| Crystal | Symmetry | System | Functional | Remark | Surface energy σ [J/m^2] |
|---|---|---|---|---|---|
| CeNaSe2 | R-3m | (11-20) facet, 12.7 Å film | PBEsol+SOC | doubtful: differences from other cells or methods may come from unequal k-meshes, smearings or other settings | 0.74 |
| Ag2Cu3 | P4/mmm | (100) facet, 4.2 Å film | HSE | doubtful: it includes the strain energy of another functional's geometry | 1.14 |
| In5La4Y | P4/mmm | (101) facet, 11.2 Å film | r²SCAN | - | 1.12 |
| FeGe2RuSr | I-4m2 | (100) facet, 4.1 Å film | GGA-PBEsol | - | 1.45 |
| Nb8TaTi2 | C2/m | (100) facet, 11.6 Å film | GGA-PBEsol | - | 2.44 |
| ordered In0.5Ga0.5P0.75As0.25 | Cm | (010) facet, 6.0 Å film | r²SCAN | - | 0.68 |
| CoPTe | P21/c | (010) surface, 11.5 Å film | GGA-PBEsol | - | 1.22 |
| IrNb5Rh4 | P4/mmm | (101) facet, 11.2 Å film | HISS | doubtful: it includes the strain energy of another functional's geometry | 2.71 |
| La5PAs4 | Immm | (010) surface, 6.1 Å film | r2SCAN+D3(BJ)-ATM | - | 0.74 |
| BaAgSn | P4/nmm | (100) surface, 4.9 Å film | PBEsol+SOC | - | 0.62 |
| GeSi3VW | P4mm | (110) facet, 11.3 Å film | r²SCAN | - | 2.18 |
| V5Ir4Pt | P4/mmm | (110) surface, 7.7 Å film | SevenNet-l3i5 (machine-learned potential) | - | 2.54 |
| Bi4TeY5 | I4/m | (110) facet, 13.9 Å film | PET-OMat-S (machine-learned potential) | - | 0.73 |
| CoNiRu | C2/m | (100) facet, 15.7 Å film | HSE | doubtful: it includes the strain energy of another functional's geometry | 1.84 |
| ordered Ba0.5Ca0.5Au | Fm-3m | (110) facet, 8.0 Å film | GGA-PBEsol | - | 0.53 |
| CuPS | Pnma | (010) facet, 5.3 Å film | HSE | doubtful: it includes the strain energy of another functional's geometry | 0.37 |